W60Si15N25 as a non-crystalline solid, prepared by the melt-quenching technique / PBEsol (remark: a learned potential made the glass) / typical distance from each Si atom to its closest Si neighbor 2.71 Å / typical d(Si–nearest N) 2.85 Å / typical d(Si–nearest W) 2.49 Å / typical distance from each N atom to its closest N neighbor 2.60 Å / typical d(N–nearest W) 2.01 Å / typical distance from each W atom to its closest W neighbor 2.68 Å